Calculated properties

compound  case  theory  remark  core-level F 1s binding-energy shift (relative to F bonded to Mo in gaseous MoF6) [eV]  initial-state part of the F 1s shift (relative to F bonded to Mo in gaseous MoF6) [eV]  final-state (screening) part of the F 1s shift (relative to F bonded to Mo in gaseous MoF6) [eV]
hydroxylated m-HfO$_{2}$(001) at a bridging OH coverage of 7.6 nm⁻²  F atom (in F5Mo; bonded to Mo; accepting an H bond from O; one of 4 alike) of reacted MoF6 (split into F5MoO (with O from the slab, on Hf) and F (on Hf)), coverage 0.95 × 10¹⁴ cm⁻²  r²SCAN ΔSCF on r²SCAN+rVV10 geometries  not checked against measurements; other products may be lower  -2.47  -1.61  -0.86